Simulation summary

AgPtNiZn (I-4m2), on the lattice of MgPtNiZn by AM05 → density of states within about 0.2 eV of the Fermi level 0.518 states/eV per atom, mean Fermi velocity 5.238 10⁵ m/s, largest spin moment on one atom 0.000 μB